With PET-MAD-S 1.6 (machine-learned potential), we obtain for GaAl2As3 (space group No. 44) (+2% biaxial strain parallel to (001)) an average volume per atom of 23.4 Å³ per atom.